With DD-r2SCAN, we obtain for the V_{Hf} defect in orthorhombic Hf1 O2 (No. 29) (net magnetization 0 μB (q = -2), 1 μB (q = -3), metastable geometry for q = -3) (remark: a lower electronic state was found; one charge is never the lowest (negative U); such values missed their lab check) a relaxation energy (charge -2, from the geometry of charge -3) of 2.89 eV.
With HSE06, we obtain for Br_{i} migration in monoclinic Ga1 In1 O4 Zn1 (No. 10) (with its cations ordered, path: the lowest for long-range travel along one line, charge +1) (remark: not checked against measurements) a migration barrier of 1.21 eV.
With r2SCAN+rVV10, we obtain for one In atom on a substrate-free InSe single layer with an isolated Se vacancy in the uppermost Se plane (remark: not checked against measurements) a barrier to pass through the sheet from where it lands (from above) of 1.56 eV and a barrier to pass through the sheet from where it lands (from below) of 1.62 eV.
With LAK on r2SCAN geometries, we obtain for an O atom (bonded to 1 In, 1 Ga and 1 Zn; 3.55 Å from the defect) at an O vacancy holding two H (charge +2; as one H on metal and a hydroxyl; the missing O was bonded to 1 In, 1 Ga and 2 Zn; nearest metals Ga at 1.8 Å, Zn at 2.1 Å, In at 2.5 Å, Zn at 2.9 Å and Zn at 3.5 Å) in amorphous phase of In-Ga-Zn-O with 4:2:3 cation stoichiometry (remark: such values missed their lab check; a learned potential made the glass; the sign means little, as η is near 1) a quadrupole coupling C_Q of ¹⁷O of -2.76 MHz.
With HSE06+rVV10 on r2SCAN+rVV10 geometries, we obtain for one tantalum atom on an unsupported 1T-phase PtSe2 monolayer with one selenium vacancy on the upper side (remark: not checked against measurements; may not be converged; from below, a trap on the path costs more to leave; assumes that the spin changes freely) a barrier to pass through the sheet from where it lands (from above) of 3.59 eV and a barrier to pass through the sheet from where it lands (from below) of 0.17 eV.
Calculations on substitutional F at the O site in a-InGaZnO with In:Ga:Zn = 1:1:4 (O site with Ga–O = 1.86 Å, Zn–O = 2.06 Å and In–O = 2.09 Å before defect formation) with r2SCAN (remark: a learned potential made the glass; not checked against measurements; one site in one model; may include the glass's own relaxation; in a larger cell the conduction band may take its electrons; includes a lasting rearrangement of the glass) yield a transition level below conduction band (+1/-1) of -1.29 eV.
With r2SCAN+rVV10//rev-vdW-DF2, we obtain for Ti(CH3NCH2)(N(CH3)2) adsorbed on Al-terminated γ-TiAl(110) (remark: the same calculation in rev-vdW-DF2 missed its lab check; the slab's lower magnetic state isn't used) a formation energy (against Ti(s), CH4(g), NH3(g) and H2(g)) of 1.67 eV.
Calculations on wurtzite AlN co-doped with Ca (8.33% of cation sites) and Ti (8.33% of cation sites) ((0001) layer biaxially strained by -3%, one Al40Ca4Ti4N48 quasirandom cell, no configurational averaging) with r2SCAN+rVV10 yield a volume per cation site of 21.14 Å³, a c/a ratio of 1.664, a mean internal parameter u of 0.3756 and a mean in-plane stress (positive if tensile) of -12.9 GPa.
With transition-state theory on optB88-vdW//r2SCAN+rVV10, we obtain for the reaction [C8H17S]* + Ru(tmm)(CO)3 → [C8H17S]Ru(tmm)(CO)2* + CO (Ru(tmm)(CO)3 = tricarbonyl(trimethylenemethane)ruthenium) at a full inhibitor layer of 1-octanethiol (bound by OctSH → C8H17S* + ½ H2; 6.1 per nm²) on clean copper (111) surface (in-plane cell area 1.48 nm², pressure of the gas 10 Pa) (remark: not checked against measurements; from a constrained structure, not a true saddle; the final products' energy is unknown; with estimated vibrations) a log10 of the net rate per site in s⁻¹, ignoring competing reactions (150 °C) of -107.7, a log10 of the net rate per site in s⁻¹, ignoring competing reactions (250 °C) of -87.3 and a log10 of the net rate per site in s⁻¹, ignoring competing reactions (350 °C) of -73.3.
With LAK on r2SCAN geometries, we obtain for an O atom (bonded to 4 Ga; 3.08 Å from the defect) at an O vacancy holding one H (charge +1; as H on metal; the missing O was bonded to 3 Ga; nearest metals Ga at 1.7 Å, Ga at 2.0 Å, Ga at 2.0 Å, Ga at 2.9 Å and Ga at 3.1 Å) in amorphous Ga2O3 (remark: such values missed their lab check; a learned potential made the glass; the sign means little, as η is near 1) a quadrupole coupling C_Q of ¹⁷O of 2.33 MHz.
With r2SCAN+rVV10, we obtain for the band of the symmetric C-H stretch of CH3 bonded to In (2 modes per cell) at the reacting site after the step O-H* + InMe3 → O-InMe2* + CH4 on α-cristobalite SiO2(101) with 4.9 single silanols per nm² (1.6 nm² cell) (remark: such values missed their lab check in r2SCAN+rVV10; the product may have lower forms) a harmonic wavenumber (intensity-weighted mean) of 3031 cm-1, an anharmonic wavenumber (Morse estimate) of 2904 cm-1 and a harmonic wavenumber with D in place of H of 2172 cm-1.
Calculations on gaseous CCl2I (name: dichloroiodomethyl radical) with ωB97M-V//ωB97X-D3(BJ) yield a C 2p share of the orbital emptied by vertical ionization of 47 %, a Cl 3p share of the orbital emptied by vertical ionization of 28 %, a I 5p share of the orbital emptied by vertical ionization of 17 %, a share of the orbital emptied by vertical ionization that lies outside the free atoms' occupied shells of 5 % and a root-mean-square radius of the orbital emptied by vertical ionization of 1.8 Å.
Calculations on the initial uptake of MoO2Cl2 after the inhibitor (dimethylamino)trimethylsilane (100 Pa; a layer with a one-molecule gap in each cell wherever it stays) on bare Mo(110) versus 4H-SiC(0001), with one OH on each top Si atom (p_precursor = 10 Pa) with transition-state theory on r2SCAN+rVV10 (no better than guessing on published processes) (remark: this method missed its lab check on sticking probabilities; first steps on ideal surfaces, not a film's selectivity; this approach missed its lab check on selectivity; uptake on Mo(110) may be too high; uptake on hydroxylated SiC is rough) yield a log10 of the uptake rate on Mo(110) over that on hydroxylated SiC (250 °C) of 8.4, a log10 of the uptake rate on Mo(110) over that on hydroxylated SiC (400 °C) of 7.8 and a log10 of the uptake rate on Mo(110) over that on hydroxylated SiC (550 °C) of 7.5.
With ωB97M-V//r2SCAN+rVV10 with a CCSD(T) cluster correction, we obtain for the reaction H* + H* → H2(g) (recombinative desorption) with one atom from each of two neighbouring top atoms that aren't dimerised (SiH-H and SiH-H) on H/Si(001)-(2×1) with ε∥ = +1.5% (2.44 nm² slab cell) (remark: not checked against measurements) a reaction energy (to the separated products) of 0.30 eV, a reaction energy (to the adsorbed products, before desorption) of 0.28 eV and a desorption energy of the gaseous product of 0.02 eV.
With LDA, we obtain for wurtzite GaN co-doped with Sr (8.33% of cation sites) and Ti (8.33% of cation sites) (zero stress, one Ga40Sr4Ti4N48 special quasirandom structure (SQS)) (remark: not checked against measurements) a lattice constant a of 3.226 Å and a lattice constant c of 5.194 Å.
Calculations on gaseous SiHMeCl2 (name: dichloro(methyl)silane) with binary-encounter-Bethe (BEB) theory on Hartree-Fock orbitals with an ωB97M-V threshold (remark: not checked against measurements) yield an electron-impact ionization rate coefficient (Maxwellian electrons, kT = 2 eV) of 1.5e-16 m³/s, an electron-impact ionization rate coefficient (Maxwellian electrons, kT = 3 eV) of 1.7e-15 m³/s, an electron-impact ionization rate coefficient (Maxwellian electrons, kT = 5 eV) of 1.3e-14 m³/s and an electron-impact ionization rate coefficient (Maxwellian electrons, kT = 10 eV) of 7.9e-14 m³/s.
Calculations on the gas-phase reaction Ru(CH3)Cp(CO)2 → RuCp(CO)2 + CH3 with a collision-limit estimate on PBE0-D3(BJ) with Lindemann falloff (remark: not checked against measurements) yield a log10 of an upper bound on the rate constant in s⁻¹ (300 °C, in 100 Pa of N2) of -1.9.
With LAK + defect scattering theory, we obtain for the Al_{i} defect in cubic Al2 La1 (No. 227) (remark: not checked against measurements; less reliable, as a host atom has left its site; another form may be the real one; may not be converged with the cell's size) a residual resistivity in the dilute limit of 22.8 μΩ cm per at.%.
With rev-vdW-DF2//r2SCAN+rVV10, we obtain for the reaction InI* + F* + HI(g) → InI2* + HF(g) at a top In atom (originally bonded to 6 F) on (01-12) InF3 (lateral cell area of 1.17 nm²) (remark: not checked against measurements; a state may be metastable) a reaction energy of the ligand's uptake of -0.08 eV.
Calculations on 4H-type DyAlO3 (fully relaxed) with PBEsol (remark: not checked against measurements; the 4H hexagonal cell's phonons weren't tested) yield an energy relative to the perovskite phase of 564.0 meV per formula unit.
With PBEsol, we obtain for the Ru adatom on hcp Ru(10-10) (in a larger cell of 165 sites, ideal cut, lowest-energy termination) (remark: not checked against measurements) a formation energy (against the bulk) of 0.88 eV.
Calculations on the reaction N-H* + Ru(EtCp)(NC4H4) → N-Ru(EtCp)* + pyrrole (Ru(EtCp)(NC4H4) = (ethylcyclopentadienyl)(pyrrolyl)ruthenium) at a full inhibitor layer of acetic acid (bound by AcOH + NH2* → C2H3O2* + NH3; 4.3 per nm²), less one molecule per cell, on amorphous Si3N4 with 4.3×10¹⁴ cm⁻² NH2 and 4.3×10¹⁴ cm⁻² NH (in-plane cell area 1.16 nm², pressure of the gas 10 Pa) with transition-state theory on HSE06-D3(BJ)//r2SCAN+rVV10 (remark: not checked against measurements; its edge-sharing tetrahedra may be unusually reactive; one patch of a glass that a learned potential made; the slab has a lower form; with estimated vibrations) yield a log10 of the net rate per site in s⁻¹, ignoring competing reactions (150 °C) of -20.1, a log10 of the net rate per site in s⁻¹, ignoring competing reactions (250 °C) of -15.6 and a log10 of the net rate per site in s⁻¹, ignoring competing reactions (350 °C) of -12.5.
With r2SCAN+rVV10, we obtain for the band of the wag of NH2 bonded to Al and Mo (mixed with the twist of NH2 bonded to Al and Mo; one mode per cell) at the reacting site after the step N-H* + MoO2Cl2 → N-MoO2Cl* + HCl on AlN(10-10) with 1 ML NH2 atop surface Al and 1 ML H atop surface N (one per site) (lateral cell size 0.9 nm²) (remark: the product may have lower forms) a share of the named motion in the band of 65 %.
With ωB97X-D3(BJ), we obtain for the transition state for HfI4 + Si(OCH3)(OSiH3)3 → Hf(OSi(OSiH3)3)I3 + CH3I in the gas phase (singlet path; second reactant: a molecular model of a methoxy group; surface modeled: silica) (remark: another of the model's groups binds in the highest saddle, which may lie too low) a magnitude of the imaginary frequency of 588 cm-1, a Hf-O distance (additional bond between the two reactants) of 2.33 Å, a Hf-O Mayer bond order (additional bond between the two reactants) of 0.30 and a total Hirshfeld charge on the first reactant's atoms of -0.16 e.
With ωB97M-V//ωB97X-D3(BJ), we obtain for the gas-phase dissociative ionization e⁻ + HfI(NMe2)3 → HfI(NMe2)2 + NMe2⁺ + 2 e⁻ (remark: not checked against measurements; a ground state's spin is unsure; the ion is taken intact, though it has a lower isomer) a thermochemical threshold energy at 0 K of 13.12 eV.
Calculations on Ge on Si's site next to a vacancy of C in 4H-SiC (P63mc) (4H polytype, charge +1, spin 1/2, on the hexagonal site of Si and the quasi-cubic site of C, about Cs symmetry, nucleus: C with 4 Si at 1.85 to 1.89 Å, 1.85 Å from the atom with the most spin, mean of 2 alike) with HSE06 yield a principal ¹³C hyperfine value (smallest in size) of 12.4 MHz, a principal ¹³C hyperfine value (middle in size) of 12.5 MHz, a principal ¹³C hyperfine value (largest in size) of 21.5 MHz and a core-polarization part of the isotropic ¹³C hyperfine coupling of -2.63 MHz.
With PBEsol + transition-state theory with r2SCAN vibrations, we obtain for Al3Y (P63/mmc) (stoichiometric crystal) (remark: the same calculation in r2SCAN missed its lab check on diffusion in compounds; a lower path may exist) a Arrhenius activation energy at 300 °C of the net-transport (not tracer) diffusivity of Al (in the basal plane) of 3.30 eV, a log10 of the net-transport (not tracer) diffusivity of Al in cm²/s at 100 °C (in the basal plane) of -43.5, a log10 of the net-transport (not tracer) diffusivity of Al in cm²/s at 300 °C (in the basal plane) of -28.0 and a log10 of the net-transport (not tracer) diffusivity of Al in cm²/s at 400 °C (in the basal plane) of -23.7.
Calculations on an isolated Ba⁰–Os⁰ atom pair (lowest-energy electronic solution found, head-on encounter, energy as E_CM) with scalar-relativistic CCSD(T) (remark: not checked against measurements) yield a distance of closest approach (at 1000 eV) of 0.768 Å and a distance of closest approach (at 3000 eV) of 0.566 Å.
With r2SCAN on HSE06 geometries, we obtain for the Mn_{Zn} defect in zincite (ZnO) (charge +1, spin 2, about Cs symmetry, nucleus: Mn with 4 O at 1.88 to 1.94 Å, part of the defect and with the most spin) (remark: not checked against measurements) a quadrupole coupling eQVzz/h of ⁵⁵Mn of -46.9 MHz.
Calculations on Ir(F) Σ11 (113)/[1-10] symmetric tilt grain boundary, fcc Ir host with F at the boundary (solute coverage of one atom per 0.86 nm²) with PBEsol (remark: only its sign in r2SCAN was checked against measurements) yield a Rice-Wang change in the work of separation per solute atom (negative if embrittling) (solute left where the cleavage finds it) of -3.32 eV.
Calculations on the band of the Ge-H stretch of GeH bonded to two Ge and Si (one mode per cell) on Si0.5Ge0.5(100)-(2×1) at 1 ML H coverage (one H on each dimer atom) (lateral cell size 1.2 nm²) with r2SCAN+rVV10 (remark: not checked against measurements; this method's intensities are noisy on Si and Ge, and weak ones by twofold or more; one random arrangement of the alloy) yield an infrared intensity (per cell, field normal to the surface) of 5.8 km/mol.
Calculations on a free-standing (-101) film of 7 cation layers cut from monoclinic (P21/c) Hf0.5Zr0.5O2 (Hf and Zr in alternate planes, bare) with r2SCAN+rVV10 (remark: not checked against measurements) yield a mean cation Bader charge in cation layer 1 (counted from the surface, mean of both faces) of 2.58 e, a mean cation Bader charge in cation layer 2 (counted from the surface, mean of both faces) of 2.65 e, a mean cation Bader charge in cation layer 3 (counted from the surface, mean of both faces) of 2.66 e and a mean cation Bader charge in cation layer 4 (counted from the surface, mean of both faces) of 2.67 e.